DFT results

HSE run on KInSn2 in I-42d finished: computed band gap = 0.64 eV
PBEsol+DMFT at 600 K with a fixed double counting run on Ca8YFe in P-3m1, double counting: fixed, kelvin: 600 finished: percentage of magnetic-ion-derived states at the poorer edge of the DMFT gap Eg, reported as 0 if Eg is zero or set by a wide band = 0.0 %
HSE run on Ag3SbO4 in P2/c finished: net spin moment = 0.00 Bohr magnetons per atom
r²SCAN run on GdCuSn in P63mc finished: formation energy = -0.63 eV atom⁻¹
r2SCAN+rVV10 run on Sb2Te3Se in P-1 finished: net spin moment = 0.00 Bohr magnetons per atom
PBEsol, Reuss's bound at 300 K run on Th2Ir2In in P4/mbm finished: bulk modulus in the Reuss approximation at 300 K calculated with the PBEsol functional = 131.8 GPa
r2SCAN+rVV10 run on CsGaSe2-mC16 in C2/c finished: net spin moment = 0.00 Bohr magnetons per atom
GGA-PBE run on γ′-U2Mo finished: calculated density = 16.64 g cm⁻³, energy relative to the most stable decomposition products = 80 meV atom⁻¹, crystal binding energy relative to isolated atoms = 6.21 eV atom⁻¹, Fermi-level density of states = 2.47 per eV per atom
r²SCAN run on CoNi2B2 in C2/m finished: bulk modulus K = 276 GPa
r2SCAN+rVV10 run on NaPt2AlO6 in C2 finished: G = 44 GPa, elastic modulus (E) = 109 GPa
r2SCAN+rVV10 run on NaMn2AsTe in P4mm finished: maximum local magnetic moment = 3.98 μB, magnetization = 0.00 T, energy advantage of parallel spin alignment over the best alternative arrangement = -439 meV per magnetic atom
r2SCAN+rVV10 run on Au2WSe4 in I-42m finished: formation energy = -0.16 eV atom⁻¹
GGA-PBE run on α-Ga4GeO8 in C2/m finished: net spin moment = 0.00 Bohr magnetons per atom
r²SCAN run on LiReN2 in P63/mmc finished: formation energy = -0.67 eV atom⁻¹
GGA-PBE run on matlockite-type lead fluorobromide finished: computed Eg (direct) = 2.76 eV
r2SCAN+U run on TlMoF4 in C2/c finished: calculated density = 6.32 g cm⁻³, energy relative to the most stable decomposition products = -13 meV atom⁻¹